α-PbO₂-type (TiO₂)_8 cell with 6 Ti → Hf, one quasi-random cell, stress-free by HSE06 on r²SCAN+rVV10 geometries (remark: the same calculation in r2SCAN+rVV10 missed its lab check; these methods wrongly put other TiO2 phases below rutile; the α-PbO2-type cell's phonons weren't tested) -> ΔE_tot w.r.t. the rutile-type phase -44.4 meV per formula unit
8-formula-unit brookite TiO₂ cell containing 1 Pb in place of Ti and 1 vacant O site, lowest arrangement found, stress-free by DFT-LDA (remark: the same calculation in r2SCAN+rVV10 missed its lab check; the rutile cell is partly reconstructed; the brookite cell is partly reconstructed; these methods wrongly put other TiO2 phases below rutile; the brookite cell's phonons weren't tested) -> ΔE_tot w.r.t. the rutile-type phase -8.0 meV per formula unit